Relaxed structures from a DFT study of B on Ga's site at the Ga core of the 90° Shockley partial in GaSb (F-43m)

They can include metastable forms and reference structures, such as a clean host or a free molecule. Learned potentials proposed many of the starting structures, and made any amorphous part.

The defect in the dipole's cell (BGa287Sb288), relaxed in r2SCAN:
576
Lattice="21.2393 -21.3152 0.0118 23.7565 21.3152 -0.032 0 0 17.3492" pbc="T T T"
Sb 22.126 -18.206 0.013
Ga 24.604 -17.312 0.013
Sb 24.493 -14.656 0.009
Sb 16.973 -14.63 0.009
Ga 19.485 -13.745 0.013
Ga 26.964 -13.733 0.003
Sb 11.879 -11.095 0.017
Sb 19.442 -11.082 0.008
Sb 26.923 -11.089 0
Ga 21.953 -10.205 0.006
Sb 29.425 -7.574 -0.005
Sb 21.978 -7.545 0.006
Ga 24.487 -6.66 0.003
Ga 31.916 -6.708 0.017
Ga 9.358 -6.561 0.006
Ga 16.968 -6.636 -0.002
Sb 31.963 -4.057 0.016
Sb 24.6 -3.998 0.002
Ga 4.17 -3.104 0.013
Ga 19.634 -3.103 -0.001
Ga 27.113 -3.103 -0.006
Sb 20.007 -0.458 -0.001
Ga 1.235 0.45 0.036
Sb 22.855 3.107 -0.002
Sb 38.353 3.065 0.004
Sb 15.521 3.248 0.004
Ga 25.38 4.017 -0.004
Ga 40.849 4.024 -0.011
Ga 18 4.061 0.004
Sb 33.097 6.605 0.022
Sb 18.068 6.691 0.007
Sb 25.506 6.676 -0.002
Ga 35.628 7.525 -0.008
Ga 20.552 7.568 -0.002
Ga 28.03 7.563 0.001
Sb 13.126 10.175 -0.016
Sb 20.576 10.214 0.002
Sb 28.081 10.232 -0.004
Ga 15.608 11.042 0.026
Ga 23.063 11.112 -0.009
Ga 30.602 11.133 0.009
Sb 23.027 13.767 -0.011
Sb 30.596 13.815 -0.01
Ga 18.054 14.573 -0.015
Ga 25.52 14.66 -0.014
Sb 25.426 17.316 -0.021
Ga 20.408 18.184 -0.018
Sb 3.778 -0.452 0.103
Ga 8.689 0.337 0.085
Ga 33.073 3.91 0.068
Sb 15.583 13.679 0.067
Ga 34.464 -3.265 0.188
Ga 14.953 0.697 0.34
Sb 34.985 -0.685 0.694
Ga 12.673 0.597 1.342
Sb 13.035 -3.753 1.773
Sb 37.624 -0.656 1.918
Ga 13.126 -6.471 2.038
Sb 11.872 3.103 2.016
Sb 28.199 -14.646 2.15
Sb 30.628 -11.11 2.146
Ga 15.749 -3.017 2.079
Sb 31.101 -0.502 2.122
Ga 26.275 0.458 2.093
Ga 42.516 0.476 2.139
Ga 7.053 4.025 2.111
Ga 14.274 4.129 2.139
Ga 9.421 7.577 2.1
Sb 21.661 17.29 2.148
Ga 24.132 18.196 2.144
Sb 18.392 -18.187 2.178
Ga 20.883 -17.29 2.182
Sb 20.755 -14.637 2.177
Ga 15.657 -13.786 2.179
Ga 23.249 -13.756 2.174
Sb 15.647 -11.095 2.167
Sb 23.201 -11.101 2.171
Ga 33.126 -10.293 2.16
Ga 10.621 -10.163 2.19
Ga 18.173 -10.199 2.178
Ga 25.693 -10.211 2.172
Sb 33.112 -7.667 2.166
Sb 25.712 -7.558 2.17
Sb 10.628 -7.466 2.174
Sb 18.2 -7.525 2.183
Ga 20.73 -6.656 2.176
Ga 28.207 -6.681 2.162
Sb 5.524 -3.957 2.166
Sb 20.847 -3.993 2.18
Sb 28.296 -4.023 2.163
Ga 38.005 -3.272 2.167
Ga 30.792 -3.161 2.187
Ga 23.379 -3.096 2.167
Ga 8.057 -3.013 2.187
Sb 16.409 -0.423 2.235
Sb 23.723 -0.446 2.151
Ga 5.101 0.455 2.246
Ga 18.903 0.451 2.198
Sb 4.607 3.096 2.168
Sb 19.15 3.106 2.174
Sb 26.635 3.105 2.152
Ga 36.936 3.861 2.166
Ga 21.646 4.004 2.169
Ga 29.205 3.968 2.159
Sb 29.295 6.644 2.161
Sb 36.885 6.572 2.154
Sb 14.345 6.742 2.173
Sb 21.766 6.66 2.166
Ga 31.839 7.509 2.202
Ga 16.841 7.553 2.176
Ga 24.264 7.567 2.165
Sb 16.853 10.187 2.189
Sb 24.31 10.227 2.163
Sb 31.868 10.205 2.175
Ga 19.329 11.086 2.17
Ga 26.816 11.125 2.161
Sb 19.292 13.733 2.169
Sb 26.8 13.788 2.155
Ga 21.766 14.637 2.159
Ga 29.31 14.695 2.158
Sb 23.778 20.854 2.159
Ga 35.587 -6.819 2.276
Sb 34.288 3.008 2.291
Sb 35.56 -4.187 2.376
Sb 7.7 -0.364 2.424
Ga 33.547 0.442 2.611
Sb 12.686 -0.383 3.887
Ga 12.054 -2.973 4.153
Sb 41.231 -0.462 4.245
Ga 29.868 0.445 4.241
Ga 38.656 0.453 4.201
Ga 10.68 4.086 4.218
Sb 22.136 -18.202 4.349
Sb 24.485 -14.657 4.344
Sb 16.971 -14.643 4.341
Ga 19.484 -13.755 4.343
Ga 26.967 -13.78 4.333
Sb 11.881 -11.101 4.35
Sb 19.444 -11.093 4.34
Sb 26.909 -11.132 4.335
Ga 29.39 -10.262 4.322
Ga 21.954 -10.214 4.339
Ga 14.381 -10.119 4.308
Sb 21.981 -7.555 4.338
Sb 29.379 -7.628 4.331
Sb 14.379 -7.411 4.261
Ga 31.879 -6.855 4.334
Ga 24.486 -6.662 4.336
Ga 16.933 -6.585 4.339
Sb 31.877 -4.238 4.332
Sb 24.597 -4.005 4.331
Sb 16.977 -3.912 4.316
Ga 4.156 -3.113 4.327
Ga 19.574 -3.079 4.328
Ga 27.104 -3.113 4.328
Sb 3.772 -0.457 4.348
Sb 27.379 -0.458 4.303
Ga 1.26 0.46 4.325
Sb 15.439 3.101 4.281
Sb 22.867 3.104 4.333
Sb 38.322 3.098 4.319
Sb 8.21 3.219 4.331
Ga 17.924 3.987 4.336
Ga 25.393 4.006 4.324
Ga 40.846 4.011 4.307
Sb 18.038 6.64 4.342
Sb 10.661 6.719 4.251
Sb 25.515 6.671 4.327
Ga 20.526 7.535 4.333
Ga 35.63 7.513 4.333
Ga 13.128 7.596 4.338
Ga 28.038 7.563 4.325
Sb 13.119 10.218 4.342
Sb 20.563 10.187 4.332
Sb 28.089 10.237 4.325
Ga 23.049 11.097 4.331
Ga 30.611 11.147 4.335
Sb 23.018 13.754 4.326
Sb 30.621 13.835 4.324
Ga 18.055 14.596 4.346
Ga 25.51 14.648 4.32
Sb 25.416 17.304 4.305
Ga 20.415 18.202 4.311
Ga 24.613 -17.306 4.35
Ga 9.388 -6.501 4.354
Sb 39.221 -4.071 4.361
Sb 9.411 -3.792 4.361
Sb 19.981 -0.438 4.419
Ga 15.169 0.432 4.394
Ga 22.533 0.453 4.357
Sb 30.433 3.062 4.356
Sb 33.092 6.596 4.403
Ga 15.62 11.03 4.367
Sb 15.604 13.657 4.407
Ga 34.288 -3.293 4.543
Ga 33.056 3.899 4.465
Ga 8.802 0.656 4.699
Sb 33.799 -0.698 5.067
Ga 11.081 0.647 5.702
Sb 31.146 -0.674 6.262
Sb 13.201 -3.857 6.439
Sb 37.668 -0.504 6.433
Ga 42.499 0.461 6.419
Sb 11.826 3.136 6.375
Ga 9.434 7.562 6.441
Sb 18.365 -18.198 6.513
Ga 20.865 -17.304 6.517
Sb 20.741 -14.646 6.518
Sb 28.192 -14.619 6.524
Ga 23.24 -13.768 6.516
Ga 15.701 -13.722 6.503
Sb 23.188 -11.11 6.514
Sb 30.634 -11.115 6.487
Sb 15.663 -11.046 6.479
Ga 33.118 -10.257 6.523
Ga 10.621 -10.167 6.519
Ga 18.188 -10.182 6.502
Ga 25.682 -10.229 6.504
Sb 25.692 -7.577 6.508
Sb 33.109 -7.63 6.531
Sb 10.633 -7.472 6.518
Sb 18.212 -7.518 6.49
Ga 20.739 -6.652 6.5
Ga 28.187 -6.72 6.504
Ga 13.164 -6.544 6.482
Sb 28.243 -4.075 6.506
Sb 5.431 -4.005 6.505
Sb 20.843 -3.994 6.488
Ga 30.735 -3.276 6.481
Ga 37.966 -3.169 6.51
Ga 7.92 -3.05 6.505
Ga 23.379 -3.103 6.496
Ga 15.792 -3.005 6.542
Sb 23.745 -0.456 6.514
Ga 26.254 0.474 6.493
Sb 4.599 3.112 6.513
Sb 19.125 3.092 6.508
Sb 26.614 3.118 6.503
Ga 14.309 4.004 6.466
Ga 21.635 3.988 6.498
Ga 29.165 4.004 6.495
Ga 37.043 3.992 6.525
Ga 7.046 4.062 6.526
Sb 21.757 6.649 6.501
Sb 14.333 6.653 6.485
Sb 29.279 6.668 6.504
Sb 36.952 6.662 6.5
Ga 16.818 7.526 6.511
Ga 24.259 7.547 6.496
Ga 31.816 7.544 6.539
Sb 16.845 10.167 6.533
Sb 24.301 10.207 6.497
Sb 31.858 10.225 6.512
Ga 19.328 11.06 6.502
Ga 26.805 11.097 6.494
Sb 19.303 13.706 6.498
Sb 26.776 13.759 6.489
Ga 21.767 14.646 6.493
Ga 29.281 14.652 6.487
Sb 21.67 17.305 6.482
Ga 24.146 18.209 6.476
Sb 23.81 20.872 6.462
Ga 35.596 -6.805 6.58
Sb 35.569 -4.174 6.649
Sb 7.341 -0.436 6.619
Ga 4.863 0.451 6.559
Ga 18.674 0.451 6.583
Sb 34.522 3.063 6.635
Sb 16.074 -0.348 6.741
Ga 35.239 0.489 6.944
Sb 11.074 -0.416 8.205
Ga 11.71 -3.008 8.545
Ga 30.13 0.447 8.544
Sb 14.436 -7.505 8.634
Sb 27.543 -0.462 8.596
Sb 41.393 -0.464 8.626
Ga 38.908 0.438 8.553
Sb 30.47 3.089 8.636
Ga 10.692 4.081 8.564
Sb 10.653 6.706 8.612
Sb 22.125 -18.205 8.689
Ga 24.602 -17.31 8.69
Sb 24.492 -14.654 8.686
Sb 16.969 -14.618 8.683
Ga 19.483 -13.738 8.687
Ga 26.962 -13.729 8.684
Sb 11.88 -11.094 8.691
Sb 19.435 -11.074 8.682
Sb 26.922 -11.086 8.678
Ga 14.401 -10.181 8.664
Ga 21.948 -10.2 8.681
Ga 29.417 -10.226 8.661
Sb 29.426 -7.577 8.673
Sb 21.969 -7.539 8.681
Ga 24.481 -6.659 8.677
Ga 31.916 -6.708 8.693
Ga 9.301 -6.624 8.685
Ga 16.975 -6.639 8.672
Sb 31.963 -4.057 8.691
Sb 39.218 -4.099 8.653
Sb 9.212 -3.961 8.683
Sb 17.083 -3.98 8.665
Sb 24.584 -3.997 8.677
Ga 4.148 -3.102 8.687
Ga 19.635 -3.106 8.674
Ga 27.101 -3.103 8.669
Sb 20.007 -0.461 8.677
Ga 1.235 0.451 8.71
Ga 22.52 0.455 8.659
Sb 8.275 3.101 8.663
Sb 22.851 3.103 8.672
Sb 38.354 3.066 8.679
Sb 15.521 3.233 8.676
Ga 33.072 3.909 8.743
Ga 25.375 4.009 8.671
Ga 40.848 4.032 8.664
Ga 17.998 4.057 8.677
Sb 33.097 6.604 8.696
Sb 18.068 6.689 8.68
Sb 25.498 6.667 8.672
Ga 28.02 7.547 8.675
Ga 35.627 7.526 8.666
Ga 13.136 7.552 8.651
Ga 20.551 7.566 8.672
Sb 13.127 10.18 8.659
Sb 20.575 10.213 8.676
Sb 28.061 10.211 8.671
Ga 15.611 11.045 8.7
Ga 23.061 11.11 8.666
Ga 30.578 11.096 8.683
Sb 15.586 13.682 8.742
Sb 23.025 13.766 8.663
Sb 30.554 13.765 8.666
Ga 18.058 14.575 8.659
Ga 25.516 14.657 8.66
Sb 25.411 17.315 8.653
Ga 20.417 18.185 8.656
Sb 3.778 -0.447 8.776
Ga 8.605 0.425 8.76
Ga 34.464 -3.264 8.863
Ga 14.953 0.674 9.015
Sb 34.986 -0.684 9.369
Ga 12.665 0.659 10.008
Sb 37.626 -0.656 10.592
Sb 13.213 -3.856 10.707
Sb 11.887 3.144 10.702
Sb 28.198 -14.638 10.836
Sb 23.198 -11.099 10.845
Sb 30.632 -11.12 10.827
Ga 33.127 -10.294 10.836
Ga 25.691 -10.21 10.849
Sb 33.113 -7.668 10.841
Sb 25.709 -7.557 10.844
Sb 10.633 -7.466 10.848
Ga 28.205 -6.682 10.836
Ga 13.168 -6.541 10.768
Sb 28.293 -4.024 10.836
Ga 38.008 -3.271 10.841
Ga 23.365 -3.096 10.849
Ga 15.839 -3.045 10.82
Sb 31.1 -0.502 10.796
Sb 23.72 -0.447 10.828
Ga 26.272 0.457 10.769
Ga 42.518 0.477 10.815
Sb 4.603 3.096 10.848
Sb 19.147 3.103 10.849
Sb 26.632 3.103 10.827
Ga 36.937 3.862 10.84
Ga 7.044 4.037 10.808
Ga 21.643 4.001 10.845
Ga 29.204 3.965 10.834
Ga 14.293 4.146 10.809
Sb 29.294 6.641 10.835
Sb 36.885 6.573 10.829
Sb 21.762 6.657 10.842
Sb 14.355 6.755 10.845
Ga 9.429 7.563 10.787
Ga 24.26 7.563 10.841
Sb 24.303 10.222 10.839
Sb 31.866 10.199 10.85
Ga 19.332 11.089 10.846
Ga 26.808 11.116 10.837
Sb 19.294 13.735 10.844
Sb 26.787 13.779 10.833
Ga 21.768 14.638 10.835
Ga 29.295 14.68 10.837
Sb 21.665 17.291 10.827
Ga 24.136 18.197 10.827
Sb 23.782 20.856 10.836
Sb 18.391 -18.185 10.852
Ga 20.883 -17.289 10.858
Sb 20.753 -14.635 10.851
Ga 15.654 -13.775 10.858
Ga 23.248 -13.755 10.85
Sb 15.64 -11.081 10.854
Ga 10.62 -10.162 10.863
Ga 18.168 -10.195 10.858
Sb 18.194 -7.521 10.867
Ga 20.725 -6.653 10.856
Sb 5.456 -3.972 10.863
Sb 20.828 -3.989 10.871
Ga 30.789 -3.161 10.861
Ga 7.958 -3.025 10.887
Sb 16.412 -0.432 10.918
Ga 18.901 0.448 10.877
Ga 5.093 0.454 10.929
Ga 31.839 7.504 10.878
Ga 16.849 7.561 10.85
Sb 16.857 10.193 10.864
Ga 35.588 -6.819 10.951
Sb 35.563 -4.187 11.05
Sb 34.288 3.009 10.965
Sb 7.684 -0.366 11.097
Ga 33.547 0.442 11.285
Sb 12.677 -0.389 12.537
Sb 41.231 -0.462 12.919
Ga 29.868 0.445 12.916
Ga 38.656 0.453 12.875
Ga 10.696 4.052 12.926
Sb 10.669 6.692 12.94
Sb 22.136 -18.202 13.026
Ga 24.614 -17.308 13.03
Sb 24.485 -14.659 13.02
Sb 16.97 -14.643 13.016
Ga 19.483 -13.756 13.018
Ga 26.968 -13.782 13.02
Sb 11.88 -11.104 13.025
Sb 19.443 -11.094 13.016
Sb 26.909 -11.133 13.013
Ga 29.391 -10.264 12.997
Ga 21.954 -10.214 13.015
Ga 14.38 -10.122 13.017
Sb 21.981 -7.555 13.013
Sb 29.379 -7.63 13.005
Sb 14.381 -7.415 13.005
Ga 31.878 -6.856 13.009
Ga 24.485 -6.661 13.011
Ga 16.935 -6.589 13.035
Ga 9.386 -6.503 13.024
Sb 31.877 -4.238 13.004
Sb 39.221 -4.072 13.036
Sb 24.597 -4.004 13.006
Sb 9.406 -3.794 13.01
Ga 4.149 -3.116 13.039
Ga 19.57 -3.08 13.042
Ga 27.104 -3.112 13.002
Ga 12.055 -2.968 12.952
Sb 3.773 -0.459 13.035
Sb 27.38 -0.457 12.978
Ga 1.261 0.459 13.007
Ga 22.532 0.453 13.036
Sb 15.437 3.099 12.954
Sb 22.865 3.104 13.009
Sb 30.432 3.062 13.032
Sb 38.322 3.097 12.993
Sb 8.223 3.193 13.008
Ga 17.922 3.986 13.011
Ga 25.392 4.006 12.999
Ga 40.845 4.011 12.981
Sb 18.037 6.639 13.017
Sb 25.514 6.671 13.002
Ga 20.525 7.534 13.009
Ga 35.63 7.51 13.008
Ga 13.129 7.59 13.014
Ga 28.037 7.562 13
Sb 13.119 10.214 13.017
Sb 20.563 10.186 13.008
Sb 28.088 10.236 13
Ga 15.619 11.027 13.042
Ga 23.048 11.096 13.009
Ga 30.61 11.145 13.007
Sb 23.017 13.753 13.004
Sb 30.62 13.832 12.998
Ga 18.054 14.595 13.022
Ga 25.508 14.646 13.001
Sb 25.411 17.302 12.999
Ga 20.415 18.201 12.988
Sb 16.973 -3.917 13.075
Sb 19.979 -0.438 13.101
Ga 15.155 0.429 13.065
Ga 33.055 3.898 13.14
Sb 33.091 6.595 13.079
Sb 15.604 13.655 13.082
Ga 34.288 -3.293 13.215
Ga 8.81 0.625 13.387
Sb 33.799 -0.698 13.741
Ga 11.089 0.546 14.418
Sb 31.148 -0.674 14.936
Sb 37.666 -0.505 15.107
Ga 42.496 0.459 15.094
Sb 11.827 3.061 15.084
Ga 14.297 3.987 15.142
Ga 9.435 7.556 15.117
Sb 23.806 20.87 15.139
Sb 18.364 -18.2 15.187
Ga 20.863 -17.306 15.192
Sb 20.741 -14.649 15.192
Sb 28.199 -14.64 15.202
Ga 23.24 -13.769 15.191
Ga 15.703 -13.733 15.183
Sb 15.669 -11.06 15.168
Sb 23.189 -11.112 15.187
Sb 30.634 -11.119 15.162
Ga 33.117 -10.26 15.197
Ga 10.62 -10.174 15.192
Ga 18.193 -10.188 15.182
Ga 25.681 -10.227 15.178
Sb 25.694 -7.577 15.181
Sb 33.108 -7.633 15.205
Sb 10.627 -7.481 15.189
Sb 18.218 -7.526 15.176
Ga 20.745 -6.656 15.181
Ga 28.188 -6.718 15.176
Ga 13.125 -6.491 15.205
Sb 28.247 -4.074 15.177
Sb 5.485 -3.998 15.199
Sb 20.86 -3.998 15.177
Ga 30.738 -3.276 15.153
Ga 37.963 -3.171 15.184
Ga 23.391 -3.102 15.177
Ga 8 -3.05 15.195
Sb 23.748 -0.454 15.19
Ga 4.87 0.448 15.244
Ga 26.256 0.476 15.168
Sb 4.609 3.109 15.189
Sb 19.123 3.094 15.184
Sb 26.615 3.12 15.178
Ga 7.067 4.034 15.209
Ga 21.635 3.99 15.174
Ga 29.166 4.006 15.171
Ga 37.042 3.991 15.2
Sb 14.327 6.64 15.16
Sb 21.758 6.651 15.177
Sb 29.28 6.67 15.179
Sb 36.951 6.66 15.175
Ga 16.813 7.518 15.186
Ga 31.816 7.546 15.215
Ga 24.261 7.55 15.172
Sb 16.841 10.161 15.208
Sb 24.305 10.211 15.173
Sb 31.858 10.228 15.186
Ga 19.324 11.056 15.177
Ga 26.811 11.103 15.171
Sb 19.3 13.703 15.174
Sb 26.785 13.764 15.166
Ga 21.764 14.644 15.17
Ga 29.291 14.66 15.165
Sb 21.664 17.303 15.162
Ga 24.139 18.208 15.161
Ga 35.594 -6.807 15.255
Sb 35.566 -4.176 15.323
Ga 15.701 -2.985 15.283
Sb 7.352 -0.453 15.307
Ga 18.668 0.454 15.259
Sb 34.521 3.062 15.31
Sb 13.024 -3.773 15.354
Sb 16.06 -0.334 15.42
Ga 35.238 0.488 15.619
Sb 11.172 -0.685 16.911
B 11.678 -3.02 17.19
Ga 30.133 0.448 17.219
Ga 38.904 0.436 17.227
Ga 10.694 4.074 17.239
Ga 14.399 -10.182 17.341
Ga 29.414 -10.22 17.329
Sb 14.429 -7.501 17.31
Sb 39.211 -4.101 17.328
Sb 17.075 -3.975 17.339
Sb 9.477 -3.87 17.335
Sb 27.547 -0.461 17.27
Sb 41.389 -0.465 17.3
Ga 22.522 0.459 17.333
Sb 8.303 3.043 17.336
Sb 30.471 3.09 17.31
Sb 10.654 6.7 17.286
Ga 13.135 7.547 17.325
